First-principles data

The band of the antisymmetric stretch of H bonded to two Si (one mode per cell) at the reacting site after the step Cl* + H* → HCl(g) (with both atoms from the first of two neighbouring top atoms that aren't dimerised (SiH-Cl and SiH-H); each site atom also has an outer H) on otherwise H-covered Ge(001)-2×1, with its top layer of Si (2.6 nm² per periodic cell) was studied in r²SCAN+rVV10 (remark: not checked against measurements; this method's intensities are noisy on Si and Ge, and weak ones by twofold or more; the product may have lower forms), where its infrared band strength per cell for out-of-plane polarisation equals 2.0 km/mol. P42/nmc tetragonal Hf$_{0.5}$Zr$_{0.5}$O$_{2}$, Ca on 3.12% of cation sites, compensating O vacancies on 1.56% of O sites (epitaxially strained to the (111) plane of the polar phase at 0% biaxial strain, in its own lowest-energy orientation, single Zr$_{16}$Hf$_{15}$CaO$_{63}$ SQS) was studied in LDA (remark: not checked against measurements), where its average ion-clamped dielectric constant ε$_{∞}$ equals 5.34. Within PBEsol ΔSCF on r²SCAN+rVV10 geometries, an O atom (in Cl3H2Hf2O3; bonded to 2 Hf) of the adsorbed product of the step Hf-O-H* + HfCl4 → Hf-O-HfCl3* + HCl (earlier: HfCl4 binds at O-H and loses Cl as HCl, then H2O replaces the grafted group's Cl with OH, releasing HCl (three times)) on SiO$_{2}$(101) (α-cristobalite, single SiOH: 4.9 nm⁻²) (coverage = 0.61/nm2) (remark: its lab check passed, but had no case like this; the product may have lower forms) is found to have an O 1s core ionization energy (relative to the vacuum level of the surface with no adsorbate, calibrated using one experimental peak) of 536.52 eV and a ΔBE(O 1s) vs. the substrate peak of -1.43 eV. gallium-doped Hf$_{0.5}$Zr$_{0.5}$O$_{2}$ in the polar Pca2_1 phase, Ga on 6.25% of cation sites with compensating V_O on 1.56% of O sites (coherently strained (111) film, +2% biaxial, disorder represented by one Hf$_{15}$Zr$_{15}$Ga$_{2}$O$_{63}$ quasirandom cell, single ferroelectric domain, 1-axis long, 3-axis parallel to the fluorite-referenced polarization) was studied in r²SCAN+rVV10 (remark: not checked against measurements; functionals disagree widely), where its piezoelectric tensor component e$_{33}$ equals -1.42 C/m². Tetrakis(dimethylamido)hafnium adsorbed on a full inhibitor layer of trimethoxy(propyl)silane (bound by Si(nPr)(OMe)3 + H* → SiC5H13O2* + CH4O; 1.8 per nm²) on TiN(111), with a full layer of O in the places of the next N, and H on one O in three (1.62 nm² cell) was studied in transition-state theory on optB88-vdW//r²SCAN+rVV10 (remark: not checked against measurements; with estimated vibrations), where its molecular desorption activation energy from the local Arrhenius slope at 250 °C equals 1.11 eV, its log10[k$_{des}$,mol (s⁻¹)] at 150 °C equals 5.9, its log10[k$_{des}$,mol (s⁻¹)] at 250 °C equals 8.4 and its log10[k$_{des}$,mol (s⁻¹)] at 350 °C equals 10.1. the gas-phase reaction InHBr2 → InHBr + Br was studied in ωB97M-V//PBE0-D3(BJ) (remark: not checked against measurements), where its BDE_298 equals 326.6 kJ mol⁻¹, its reaction free energy at 298 K and 1 bar equals 287 kJ mol⁻¹, its reaction free energy at 500 K and 1 bar equals 259 kJ mol⁻¹ and its reaction free energy at 700 K and 1 bar equals 231 kJ mol⁻¹. Within r2SCAN, Si at the (10$\bar{1}$3)[1$\bar{2}$10] symmetric tilt grain boundary of hcp Ru (1 solute atom per 0.67 nm²) (remark: not checked against measurements; the host has moments that may be an artifact) is found to have a surface segregation energy from a substitutional site in bulk Ru, solute at its most stable site on either fracture surface (negative if bound) of -1.59 eV. Within r2SCAN, an O atom (bonded to 2 In and 2 Zn; 3.86 Å from the defect) at interstitial H (charge -1; as H on metal; nearest metals Zn at 1.7 Å, Ga at 1.7 Å, Zn at 2.8 Å, Zn at 2.9 Å and Ga at 3.1 Å) in a-In–Ga–Zn–O with cation ratio In:Ga:Zn = 5:1:3 (remark: such values missed their lab check; a learned potential made the glass; usually not the lowest form at this charge; includes a lasting rearrangement of the glass) is found to have an oxygen-17 quadrupolar coupling C_Q of 2.53 MHz and an EFG asymmetry parameter η of 0.39. Within optB88-vdW//rev-vdW-DF2, cyclo[CCCHCHCH] adsorbed on Mo/N-terminated β-Mo2N(001) (remark: the same calculation in rev-vdW-DF2 missed its lab check) is found to have a reaction energy of formation from gaseous CH$_{4}$ and gaseous H$_{2}$ of 4.54 eV. The reaction GeH2(g) + H* → GeH3* (insertion in a surface bond) at a surface Si atom at a step's edge on H-covered Si(001)-2×1 with unrebonded SB steps (in-plane supercell area 4.73 nm²) was studied in transition-state theory on r²SCAN+rVV10 (remark: not checked against measurements), where its log10 k$_{ads}$→TS (k in s⁻¹) at 400 °C equals 10.8, its log10 k$_{ads}$→TS (k in s⁻¹) at 600 °C equals 11.2, its log10 k$_{ads}$→TS (k in s⁻¹) at 800 °C equals 11.4 and its log10 k$_{ads}$→TS (k in s⁻¹) at 1000 °C equals 11.6. brookite-type TiO$_{2}$ in which hafnium replaces 1 of the titanium atoms in 8 formula units (fully relaxed) was studied in PBEsol (remark: the same calculation in r2SCAN+rVV10 missed its lab check; these methods wrongly put other TiO2 phases below rutile; the brookite cell's phonons weren't tested), where its total energy referenced to the rutile polymorph equals -45.1 meV per formula unit. Within RPBE, a supported Ti_2 cluster on bare WC(0001), W-terminated (putative global minimum, unreacted with the surface) (remark: the same calculation in r2SCAN+rVV10 missed its lab check) is found to have a binding energy per atom relative to isolated adatoms (positive = bound) of 0.08 eV, an energy to remove one atom from the cluster as an isolated adatom of 0.17 eV, an energy per atom relative to the bulk metal of 0.45 eV and a mean adsorption energy per atom relative to free atoms (positive = exothermic) of 4.36 eV. Within PBE0-D3(BJ), gaseous Ag(hfac)(N2) (hfac: hexafluoroacetylacetonato) is found to have an Ag-O bond length (central atom to ligand) of 2.199 Å, an Ag-N bond length (central atom to ligand) of 2.127 Å, an intrinsic atomic orbital (IAO) charge of the central Ag atom of 0.75 e and a Bader charge of the central Ag atom of 0.75 e. A Zn atom (bonded to 4 O at 1.96 to 2.10 Å) in low-density a-InGaZnO$_{4}$ model with ρ = 4.75 g·cm⁻³ (defect-free, melt-quenched sample 2) was studied in r2SCAN (remark: such values missed their lab check; a learned potential made the glass), where its ⁶⁷Zn NMR quadrupolar coupling parameter C_Q equals -18.0 MHz and its EFG asymmetry parameter η equals 0.73. Within HSE06, In on the C site ($\mathrm{In_{C}}$) in 3C-SiC (space group F$\bar{4}$3m, cubic) (net charge: +2, number of unpaired electrons: 3) (remark: its small supercell probably lowers the symmetry; from a small supercell, whose images affect the defect strongly) is found to have an In–Si distance to the 4 nearest Si neighbors of 2.34 Å and a stretching force constant between indium and each of its 4 nearest silicon atoms of 12.9 eV/Å². An O atom (bonded to 1 In and 2 Ga; 3.79 Å from the defect) at interstitial H (charge +1; as a hydroxyl; nearest metals Ga at 2.4 Å, In at 2.5 Å, Ga at 2.7 Å, Ga at 2.8 Å and In at 3.2 Å) in a-In–Ga–Zn–O with cation ratio In:Ga:Zn = 2:2:1 was studied in r2SCAN (remark: such values missed their lab check; a learned potential made the glass), where its oxygen-17 quadrupolar coupling C_Q equals 5.33 MHz and its EFG asymmetry parameter η equals 0.31. Within LDA, a parallel bilayer of H-MoTe2 in AbA AbA stacking (compressed along the stacking direction at 1 GPa, stacking written bottom first, anions in caps) (remark: not checked against measurements) is found to have a total energy (enthalpy under pressure) referenced to AbA BcB stacking of 142.88 meV per unit cell and an interlayer distance between facing atomic planes of 3.991 Å. Within scalar-relativistic r²SCAN, a free pair of neutral yttrium and tantalum atoms (head-on approach along the lowest potential curve found, at the stated c.m. energy) (remark: not checked against measurements; lacks spin-orbit coupling, which matters here) is found to have an internuclear separation at closest approach for E = 1 eV of 1.883 Å, an internuclear separation at closest approach for E = 3 eV of 1.798 Å, an internuclear separation at closest approach for E = 10 eV of 1.632 Å, an internuclear separation at closest approach for E = 30 eV of 1.431 Å and an internuclear separation at closest approach for E = 100 eV of 1.171 Å. Within HSE06-D3(BJ)//r²SCAN+rVV10, the reaction Zr* + F* + HCOOH(g) → Zr(HCOO)* + HF(g) at a top Zr atom (originally bonded to 6 F) on β-ZrF$_{4}$ ($\bar{1}$11) surface (1.80 nm² slab cell) (remark: not checked against measurements) is found to have a reaction energy of ligand uptake of 0.13 eV. Within ωB97X-D3(BJ), gaseous RuH2(CO)2⁺ (doublet, rearranged, cation of: dicarbonyldihydridoruthenium) is found to have a Hirshfeld partial charge on ruthenium of 0.56 e, a net charge on each H atom from Hirshfeld population analysis of 0.06 e, a Hirshfeld spin population on the Ru atom of 0.97 and a Hirshfeld N$_{α}$ − N$_{β}$ for each H atom of 0.01. ZB Al$_{0.83}$Sc$_{0.17}$N containing 12.5% yttrium (cation basis) (zero stress, one Al$_{34}$Sc$_{8}$Y$_{6}$N$_{48}$ special quasirandom structure (SQS)) was studied in LDA (remark: the same calculation in HSE06 missed its lab check), where its computed band gap (counting any defect levels) equals 2.71 eV. The etch step HBr(g) → Br (on 1 Ti) + H (on 1 O) (HBr splitting its H-Br bond, starting over Ti and O) on fluorinated anatase TiO2(001), with 4.7 terminal F per nm² (1.28 nm² slab cell) was studied in HSE06-D3(BJ)//r²SCAN+rVV10 (remark: not checked against measurements; a higher saddle may lie on the way; the saddle covers only a later part of the step; the saddle covers only part of the step), where its reverse reaction barrier equals 0.76 eV. dissociation of adsorbed HBr into Br* and H* on Mo(110) at a Br precoverage of 6.2 nm⁻² (slab cell with a surface area of 1.12 nm²) was studied in rev-vdW-DF2 (remark: this method missed its lab check on clean surfaces' barriers; the saddle is mainly another motion than the bond's breaking; the clean surface's value is doubtful), where its change in transition-state energy from the clean surface, with both energies relative to the gas equals 0.04 eV. an isolated pair of neutral Pt and Pb atoms (lowest electronic state found) was studied in scalar-relativistic r²SCAN, where its HOMO energy at 0.45 Å equals -3.78 eV, its HOMO energy at 0.5 Å equals -4.50 eV, its HOMO energy at 0.6 Å equals -2.05 eV, its HOMO energy at 0.7 Å equals -3.06 eV, its HOMO energy at 0.8 Å equals -3.74 eV and its HOMO energy at 0.9 Å equals -4.89 eV.